| formula | case | method | remark | mean Bader charge on the bonded Si neighbors before the kick [e] |
|---|---|---|---|---|
| Si(100)-(2×1), with one H on each dimer atom, then modified (added HF: 1.7 per nm²) | recoil ejection of H from the surface, kick along the outward normal to the H atom, which has 1 H-Si bond to the surface and is outermost, 1.18 nm² cell at 0 K | r²SCAN | Bader's method divides the host's own bonds unreliably | 0.65 |